amorphous InGaO_x (In/Ga = 1/2), O atom (of a hydroxyl; neighbours Ga at 1.88 Å (which has 4 O), Ga at 1.91 Å (5 O); H at 0.984 Å; 0.98 Å from the defect) at interstitial H (charge +1; as a hydroxyl; nearest metals Ga at 2.6 Å, Ga at 2.6 Å, Ga at 2.7 Å, Ga at 3.1 Å and In at 3.3 Å) | r2SCAN ΔSCF (remark: a learned potential made the glass; includes a lasting rearrangement of the glass; without the cell's charged background, about 0.2 eV higher per unit of positive charge) | core-level O 1s binding-energy shift (relative to its element's mean in the defect-free film) 1.62 eV
amorphous Al$_{2}$O$_{3}$ surface with an F coverage of 7.2 nm⁻², ligand transfer F* + B(CH3)3 → CH3* + BF(CH3)2, which hands CH3 to a top Al atom (originally bonded to 2 O and 2 F), simulation cell with a 1.11 nm² cross-section parallel to the surface | RPBE//r2SCAN+rVV10 (remark: r2SCAN+rVV10 missed its lab check on barriers; one patch of a glass that a learned potential made; the surface is metastable, as it has a lower form) | activation barrier (from the adsorbed state) 0.62 eV | transition-state energy (relative to the separated reactants) 0.92 eV | reverse barrier (from the adsorbed products) 0.25 eV
amorphous 3:2:1 indium-gallium-zinc oxide, In atom (bonded to 5 O; 3.79 Å from the defect) at an O vacancy (charge +2; the missing O was bonded to 2 In and 1 Ga; nearest metals Ga at 2.1 Å, In at 2.4 Å, In at 2.4 Å, In at 3.5 Å and Ga at 3.7 Å) | r2SCAN (remark: such values missed their lab check, which had only other elements; a learned potential made the glass) | quadrupole coupling C_Q of ¹¹⁵In 263 MHz | field-gradient asymmetry η 0.48
zinc-blende ZnS (F-43m), Al on Zn's site next to a vacancy of S, in its lowest form at each charge | DD-r2SCAN (remark: the pair may not be bound; not checked against measurements) | relaxation volume (charge +3, Fermi level at the valence band top) 28.8 Å³ | relaxation volume (charge +3, Fermi level at the conduction band bottom) 58.4 Å³ | slope of the formation energy with tensile biaxial strain in the (001) plane (charge +3, Fermi level at the valence band top) -115 meV/% | slope of the formation energy with tensile strain under uniaxial stress along [110] (charge +3, Fermi level at the valence band top, minimum over orientations) -65 meV/% | slope of the formation energy with tensile strain under uniaxial stress along [110] (charge +3, Fermi level at the valence band top, maximum over orientations) -53 meV/%
fluorinated wurtzite ZnO(10-10), with 11.9 F per nm², Cl atom (in Cl4Ta; bonded to Ta, and to Zn of the surface; one of 2 alike) of reacted TaCl5 (split into Cl4Ta (on F, O and Zn) and Cl (on Zn)), coverage 0.75 per nm² | PBEsol ΔSCF on r2SCAN+rVV10 geometries (remark: not checked against measurements; the surface is metastable, as it has a lower form; other products may be lower) | core-level Cl 2p3/2 binding-energy shift (relative to Cl bonded to Ta in gaseous TaCl5, a mean over 5 such atoms) -0.04 eV
HF2⁻ attack on an AlCl2(H2O)-NHAl(OH)2(H2O) cluster representing AlN with Al–N bond rupture in aqueous medium, with 3 extra explicit water molecules and 1 M etchant, route where the new group first attaches to the metal | ωB97M-V/C-PCM//B3LYP-D4 (remark: this method missed its lab check; the metal has fewer neighbors than in many solids, so may react far more easily than its film; the metal may hold too few waters; ωB97M-V's barriers on metals are below measured ones; forms with a further bridge, which can be much lower, were left out) | Gibbs energy barrier at 25 °C (largest rise from the reactants or any minimum reached first) 36.0 kJ/mol | log10 of the Eyring rate per bond in s⁻¹ (25 °C, 1 mol/L of etchant) 6.5
thermal atomic layer deposition of molybdenum on Mo(321) from Mo(ethylbenzene)2 with NH$_{3}$ as the co-reactant, doses: 10 Pa for 2 s then 100 Pa for 10 s, with 5 s purges, PhEt: ethylbenzene | a mean-field microkinetic model on RPBE//rev-vdW-DF2 (worse than guessing on published processes) (remark: this model missed its lab check; every site acts as a step edge in the model; the precursor already loosens a ligand as it lands; the model has no sink for the precursor's carbon, so any that stays limits growth; saturation is unsure, as dense layers rebuild the surface; no growth of Mo, with solid C favoured; that may be false, as this functional puts deposition too far uphill; a gap in growth may be false, as a full layer can jam in the model) | net Mo growth per cycle (200 °C) 0.00 atoms/nm²
GaN, (B$_{Ga}$ + Be$_{i}$) complex, q = 0 | r2SCAN (remark: such values missed their lab check) | initial-state N 1s binding-energy shift from the perfect crystal (one atom 1.2 Å from the defect's centre) -0.31 eV | initial-state N 1s binding-energy shift from the perfect crystal (one atom 2.0 Å from the defect's centre, the lower in value of 2 sorts there) -0.11 eV | initial-state N 1s binding-energy shift from the perfect crystal (mean over 2 atoms 2.0 Å from the defect's centre, the higher in value of 2 sorts there) 0.34 eV | initial-state N 1s binding-energy shift from the perfect crystal (mean over 2 atoms 3.7 Å from the defect's centre) -0.46 eV | initial-state N 1s binding-energy shift from the perfect crystal (one atom 3.9 Å from the defect's centre) -0.02 eV
Cu (Fm$\bar{3}$m), fully relaxed (001)[110] shear deformation | r2SCAN (remark: past the first instability in r2SCAN) | distance between the Cu-Cu neighbours that the load stretches most (at 14% shear strain) 2.696 Å
V_O near the Si$_{4}$O$_{5}$N$_{2}$/Si(001) interface, distance from interface 1 into the amorphous Si$_{4}$O$_{5}$N$_{2}$: 0.6 Å | HSE06 (remark: one site in one model; one charge is only metastable; this method missed its lab check) | transition level above valence band of Si (+2/+1) -0.09 eV | transition level above valence band of Si (+2/0) -0.36 eV | transition level above valence band of Si (+1/0) -0.62 eV | transition level above valence band of Si (0/-1) 1.62 eV | transition level above valence band of Si (-1/-2) 1.94 eV
gaseous BCl2(NH3), name: amminedichloroboron | binary-encounter-Bethe (BEB) theory on Hartree-Fock orbitals with an ωB97M-V threshold (remark: this method missed its lab check) | peak total electron-impact ionization cross section 11.8 Å²
amorphous SiOCN network in which 11% of the atoms are hydrogen (simulation cell Si$_{40}$O$_{40}$N$_{18}$C$_{10}$H$_{14}$), reaction Si-O + CH3OH → Si-OCH3 + H-O of one molecule with one Si-O bond, at one 1.68 Å bond picked for a low product, with the attacked Si bonded to 2 O, 1 N and 1 C, and the leaving O to 2 Si at an angle of 153° to the bond | rev-vdW-DF2 on r2SCAN+rVV10 geometries (remark: not checked against measurements; the glass is a bond-switching model) | energy of the molecule beside the bond before it reacts (relative to the free gas and the empty glass) -0.72 eV
elementary step CH$_{3}$CCH* + * → CH$_{2}$CCH* + H* on Rh(100) | r2SCAN+rVV10//rev-vdW-DF2 (remark: the same calculation in rev-vdW-DF2 missed its lab check) | activation barrier from the adsorbed reactant 0.50 eV | energy of the transition state relative to the gas-phase reactant -3.12 eV
a Si dangling bond (backed by three O) near the interface of SiO2 on Si(001) (model 2), 2.6 Å into the amorphous SiO2 from interface 1, total charge +1, reaction: Si-H → bare Si + H on a nearby anion | HISS (remark: one path at one site in one model; the products have a lower arrangement; the same calculation in HSE06 missed its lab check) | energy of the final state relative to the neutral passivated site alone and a hole at the valence edge of Si 2.96 eV
Al$_{3}$Hf (I4/mmm), free-standing wire, 0.47 nm across and running along [100],, D0₂₂ phase, 4 atoms per 1D unit cell, Al$_{3}$Hf | RPBE on rescaled r2SCAN geometries (remark: this method missed its lab check on elements' work functions) | work function 3.82 eV
amorphous 1:2:1 indium-gallium-zinc oxide, Ga atom (bonded to 5 O at 1.88 to 2.01 Å), melt-quench model no. 5, without defects | HSE06 on r2SCAN geometries (remark: such values missed their lab check; a learned potential made the glass) | quadrupole coupling C_Q of ⁷¹Ga 20.6 MHz
ordered In$_{0.5}$Al$_{0.5}$P (P$\bar{4}$m2), C$_{In}$, best-case growth conditions for incorporation, μ_C = 0 eV and μ_In = -0.76 eV with the elemental standard states as zero | r2SCAN with HSE06 band edges (remark: an unsure finite-size correction; not checked against measurements) | formation energy with Fermi level at valence band top (charge -3) 10.42 eV
amorphous InZnO_x (In/Zn = 5/1), In atom (bonded to 6 O; 3.26 Å from the defect) at an O vacancy with one H 2.8 Å away (charge -1; as H on metal; the missing O was bonded to 3 In; the metals nearest to the vacant site are In at 1.5 Å, In at 1.9 Å, In at 2.3 Å, In at 2.8 Å and In at 3.4 Å) | LAK on r2SCAN geometries (remark: such values missed their lab check, which had only other elements; a learned potential made the glass; metals trap two of the electrons, and in HSE06 such forms are almost never as stable as charge +1) | quadrupole coupling C_Q of ¹¹⁵In 207 MHz
H$_{2}$ adsorbed on Si-terminated Mo$_{3}$Si(110) precovered with 8.9 Cl per nm², 1.35 nm² of surface per periodic cell | optB88-vdW//rev-vdW-DF2 (remark: the same calculation in rev-vdW-DF2 missed its lab check on clean surfaces) | adsorption energy (negative if bound) -0.07 eV
Ti-site Mn at the (101) twin boundary in the C54 phase of TiSi$_{2}$, one impurity atom per 0.80 nm², a being the shortest cell edge and c the longest | RPBE (remark: not checked against measurements) | segregation energy from a substitutional site in bulk TiSi2 (negative if bound) (most stable site) -0.10 eV
amorphous 5:1:6 indium-gallium-zinc oxide, In atom (bonded to 5 O; 3.58 Å from the defect) at interstitial H (charge -1; as a hydroxyl; nearest metals Zn at 2.5 Å, Zn at 2.6 Å, Ga at 2.6 Å, Zn at 2.7 Å and Zn at 3.0 Å) | LAK on r2SCAN geometries (remark: such values missed their lab check, which had only other elements; a learned potential made the glass; it may ionize in a larger cell; metals trap two of the electrons, and in HSE06 such forms are almost never as stable as charge +1; includes a lasting rearrangement of the glass) | quadrupole coupling C_Q of ¹¹⁵In 171 MHz
otherwise adsorbate-free GaN(10$\bar{1}$0) surface, reaction CH3* + H* → CH4(g) (recombinative desorption) at two bonded surface atoms (In-CH3 and N-H), cell cross-section 1.32 nm² parallel to the surface | RPBE//r2SCAN+rVV10 (remark: r2SCAN+rVV10 missed its lab check on barriers) | activation barrier 2.61 eV | reverse barrier (from the adsorbed products) 1.12 eV
reaction Cu(C2H5)* → Cu* + C2H5* on Al/Cu-terminated θ-CuAl2(101) | harmonic transition-state theory on RPBE//rev-vdW-DF2 | log10 of the forward rate constant in s⁻¹ (200 °C) 12.8 | log10 of the forward rate constant in s⁻¹ (300 °C) 12.8 | log10 of the forward rate constant in s⁻¹ (400 °C) 12.7 | log10 of the backward rate constant in s⁻¹ (300 °C, per site at unit coverages) 9.5
interstitial hydrogen in amorphous indium hafnium zinc oxide (In:Hf:Zn = 3:1:2), S5 (145-atom structural model) | HISS (remark: a learned potential made the glass; the activation energy is too high, to judge by measurements on In-Ga-Zn oxides) | long-range migration barrier from the deepest site (charge +1) 1.33 eV